First-principles data

DFT-r2SCAN gives the (221) surface plane of N4Ta3Ti [Pm-3m] (top layer 2 Ta (out of Ta2N2), then TiTaN2 and, on the other side, top layer 2 N (out of Ta2N2), then TiTaN2) a mean surface energy of 2.15 J/m² and a mean tensile surface stress averaged over directions of 1.2 N/m.

r2SCAN with HSE06 band edges predicts that Zr_Lu in Lu3O6Sc [R-3] has a zero phonon line (hole capture at charge 0) of 5.02 eV, a relaxation energy (hole capture at charge 0) of 0.95 eV, a mean phonon energy (hole capture at charge 0) of 68 meV, a lower bound on the Huang Rhys factor (hole capture at charge 0) of 14.0, a classical barrier to nonradiative capture (hole capture at charge 0) of 4.38 eV and an emission peak if radiative (hole capture at charge 0) of 4.07 eV.

r2SCAN with HSE06 band edges predicts that O_i in orthorhombic zirconium tungstate phosphate (in the growth that favours it most) has a formation energy with Fermi level at valence band top (charge +2) of 1.78 eV, a formation energy with Fermi level at valence band top (charge +1) of 1.42 eV, a formation energy with Fermi level at valence band top (charge 0) of 2.58 eV, a formation energy with Fermi level at valence band top (charge -1) of 5.25 eV and a formation energy with Fermi level at valence band top (charge -2) of 8.21 eV.

r2SCAN with HSE06 band edges gives O_i in GeO8Ti3 [C222] a unpaired electrons (charge +3) of 1, a unpaired electrons (charge +2) of 0.00, a unpaired electrons (charge 0) of 0.00 and a unpaired electrons (charge -2) of 0.00.

DFT-r2SCAN predicts that a chemically disordered alloy of Ti2.5Sc2.5Ge4 [Pnma] has a mean sizes of spin moments in atomic spheres (Ti) of 0.27 μB and a mean sizes of spin moments in atomic spheres (Sc) of 0.06 μB.

DFT-r2SCAN gives the (0001) surface of NaNbS2 [P63/mmc] (ending in half a plane of Na over S, from the bulk band edges) (remark: The ionisation energy lies outside the usual range, so it may be wrong) an ionization energy of 1.77 eV.

DFT-HSE06 predicts that the (010) surface of K2LiAlP2 [Ibam] (ending in K over P, from the bulk band edges) (remark: The ionisation energy lies outside the usual range, so it may be wrong) has an electron affinity of -0.60 eV.

r2SCAN+rVV10 gives the (010) surface plane of Au2Br11Cs3 [P21/c] (top layer Br, then a half layer of Br, Br, Cs, Br, Br, Au, a half layer of Br and Cs) a surface energy of 0.25 J/m2.

DFT-r2SCAN gives the (100) surface plane of Ge2O6Ti [C2/c] (top layer O, then Ti, from the bulk band edges) an ionization energy of 8.46 eV.

DFT-r2SCAN predicts that the (110) surface plane of C15 Co2Zr (top layer a half layer of Co, then ZrCo) has a surface energy of 2.43 J/m2.

DD-RSH-CAM gives Mg_i in ZnInGaO4 (IGZO) [R3m] (remark: further charges may be stable) a transition level above valence band (+2/+1) of 4.36 eV, a transition level below conduction band (+2/+1) of 0.11 eV, a transition level above valence band (+1/0) of 4.44 eV and a transition level below conduction band (+1/0) of 0.03 eV.

DFT-HSE06 gives the (110) surface plane of AsGa4Sb3 [I-42m] (top layer Ga, then 2 Sb, from the bulk band edges) an ionization energy of 4.92 eV.